Calculated properties

formula & symmetry & system & functional & remark & substitution energy E_sub [eV] \\
\hline
CHf2N5Zr4 & Pmmm, #47 & S at the N position (SN) (site 1 of 3), on 1 of 20 sublattice sites & DFT-HSE06 & - & 2.37 \\
Mo4Nb3 & R-3, #148 & Ta at the Nb position (TaNb), on 1 of 12 sublattice sites & DFT-PBEsol & - & -0.14 \\
wolframite-type magnesium molybdate & - & Au at the Mg position (AuMg), on 1 of 4 sublattice sites & DFT-HSE06 & doubtful: it includes the strain energy of another functional's geometry & 8.20 \\
tetragonal strontium titanium oxide & I4/mcm, #140 & vanadium at the Sr position, on 1 of 8 sublattice sites & r²SCAN+rVV10 & - & 5.30 \\
IrNi3Sn4Sr2 & P-4m2, #115 & Co at the Ni position (CoNi) (4-fold site), on 1 of 12 sublattice sites & SevenNet-0 (machine-learned potential) & - & 0.60 \\
CuK6O8Si2 & P-1, #2 & F at the O position (FO) (site 4 of 4), on 1 of 16 sublattice sites & DFT-HSE06 & - & -0.75 \\
V5Se4 & I4/m & Si substituting for V (12-fold site), 1 in 15 & r²SCAN+SOC & doubtful: it includes the strain energy of another functional's geometry & 0.79 \\
Au2CaSr2 & P4/mbm, #127 & Sc at the Ca position (ScCa), on 1 of 6 sublattice sites & SevenNet-0 (machine-learned potential) & - & 0.52 \\